First-principles data

cubic O3Y2, F_O-Si_Y associate, charge -2, C1 symmetry, atom: the defect's Si, with 2 O as neighbours
functional: DFT-r2SCAN
remark: the structure may be metastable in r2SCAN
highest single-atom vibrational wavenumber with all other atoms frozen: 421 cm^-1
single-atom vibrational frequency along the axis of intermediate stiffness with all other atoms frozen: 389 cm^-1
lowest principal Einstein frequency of the atom with the rest of the lattice held fixed: 233 cm^-1

sapphire (Al2O3), La_Al-Si_Al associate, charge -1, C1 symmetry, atom: the defect's Si, with 3 O as neighbours
functional: PBEsol at r²SCAN's lattice
highest single-atom vibrational wavenumber with all other atoms frozen: 573 cm^-1